DFT results

RbIF8 [P4/nmm]; r²SCAN shifted to the HSE06 gap; refractive index at long wavelengths 1.51; electronic permittivity 2.28; refractive index at 589 nm 1.52; birefringence at long wavelengths 0.039; birefringence at 589 nm 0.042; Abbe number 48
triclinic Pt$_{3}$Cu$_{2}$O$_{8}$ [P$\bar{1}$]; r²SCAN shifted to the HSE06 gap; refractive index at long wavelengths 2.70; electronic permittivity 7.28; refractive index at 589 nm 3.07; birefringence at long wavelengths 0.311; birefringence at 589 nm 0.386; onset of direct absorption at 1 per μm 2.40 eV
trigonal RhNaCsCl$_{6}$ [P312]; r²SCAN+rVV10 shifted to the HSE06 gap; refractive index at long wavelengths 1.94; electronic permittivity 3.76; refractive index at 589 nm 1.88; birefringence at long wavelengths 0.162; birefringence at 589 nm 0.232; onset of direct absorption at 1 per μm 1.53 eV
K2BaOsO5 [Immm]; r²SCAN shifted to the HSE06 gap; refractive index at long wavelengths 2.27; electronic permittivity 5.14; refractive index at 589 nm 2.81; birefringence at long wavelengths 0.357; birefringence at 589 nm 1.428; onset of direct absorption at 1 per μm 1.52 eV
Mg4P6N12Se [I-43m]; r²SCAN shifted to the HSE06 gap; refractive index at long wavelengths 1.92; electronic permittivity 3.67; refractive index at 589 nm 1.95; Abbe number 45; onset of direct absorption at 1 per μm 6.49 eV; calculated onset above band gap 0.19 eV
monoclinic RaPoO$_{3}$ [P2$_{1}$/m]; r²SCAN+rVV10 shifted to the HSE06 gap; refractive index at long wavelengths 2.10; electronic permittivity 4.40; refractive index at 589 nm 2.18; birefringence at long wavelengths 0.265; birefringence at 589 nm 0.341; Abbe number 15
C17H17ClN2O2 [Pc]; r²SCAN+rVV10 shifted to the HSE06 gap; refractive index at long wavelengths 1.89; electronic permittivity 3.57; refractive index at 589 nm 2.03; birefringence at long wavelengths 0.659; birefringence at 589 nm 0.929; onset of direct absorption at 1 per μm 3.08 eV
orthorhombic BiPbFr [Imm2]; r²SCAN shifted to the HSE06 gap + SOC; refractive index at long wavelengths 3.75; electronic permittivity 14.0; refractive index at 589 nm 3.38; birefringence at long wavelengths 0.228; birefringence at 589 nm 0.136; onset of direct absorption at 1 per μm 0.95 eV
rhombohedral OsCa$_{3}$LiO$_{6}$ [R$\bar{3}$c]; r²SCAN shifted to the HSE06 gap; refractive index at long wavelengths 2.11; electronic permittivity 4.44; refractive index at 589 nm 2.24; birefringence at long wavelengths 0.039; birefringence at 589 nm 0.076; onset of direct absorption at 1 per μm 2.71 eV
cubic RhLi$_{4}$F$_{7}$ [F$\bar{4}$3m]; r²SCAN shifted to the HSE06 gap; refractive index at long wavelengths 1.45; electronic permittivity 2.10; refractive index at 589 nm 1.46; Abbe number 59; onset of direct absorption at 1 per μm 4.79 eV; calculated onset above band gap 0.49 eV
rhombohedral MnRbBr$_{2}$Cl [R$\bar{3}$m]; r²SCAN+U+rVV10 shifted to the HSE06 gap; refractive index at long wavelengths 1.81; electronic permittivity 3.27; refractive index at 589 nm 1.85; birefringence at long wavelengths 0.009; birefringence at 589 nm 0.009; Abbe number 32
rhombohedral ZrH$_{2}$Po [R3m]; r²SCAN shifted to the HSE06 gap + SOC; refractive index at long wavelengths 4.77; electronic permittivity 22.8; refractive index at 589 nm 3.42; birefringence at long wavelengths 0.800; birefringence at 589 nm 1.168; onset of direct absorption at 1 per μm 0.70 eV
MnCO3 [P2/c]; r²SCAN+U shifted to the HSE06 gap; refractive index at long wavelengths 1.73; electronic permittivity 3.00; refractive index at 589 nm 1.76; birefringence at long wavelengths 0.219; birefringence at 589 nm 0.233; Abbe number 47; vs experiment: MnCO3 (calcite type, R-3c): refractive index 1.738 (geometric mean of ordinary (twice) and extraordinary indices); MnCO3 (rhodochrosite, R-3c): size of the birefringence 0.219 (at 589 nm)
hexagonal PbSe [P6$_{3}$/mmc]; r²SCAN shifted to the HSE06 gap + SOC; refractive index at long wavelengths 3.51; electronic permittivity 12.4; refractive index at 589 nm 4.22; birefringence at long wavelengths 0.876; birefringence at 589 nm 1.697; onset of direct absorption at 1 per μm 0.87 eV; vs experiment: PbSe (Fm-3m): refractive index 4.6 (at 3000 nm); PbSe (rock-salt, Fm-3m): electronic permittivity 25.2
Rb2KPaS4 [P2/m]; r²SCAN+rVV10 shifted to the HSE06 gap; refractive index at long wavelengths 2.07; electronic permittivity 4.27; refractive index at 589 nm 2.17; birefringence at long wavelengths 0.194; birefringence at 589 nm 0.238; Abbe number 12
triclinic Sn$_{2}$PuNaCl$_{8}$ [P$\bar{1}$]; r²SCAN+rVV10 shifted to the HSE06 gap; refractive index at long wavelengths 1.84; electronic permittivity 3.37; refractive index at 589 nm 1.87; birefringence at long wavelengths 0.053; birefringence at 589 nm 0.058; Abbe number 32